Crystal  Symmetry  Method  Remark  E − E(P31c) [meV per atom]
gamma-Si3N4  #227  r²SCAN  doubtful: it includes the strain energy of another functional's geometry  163.2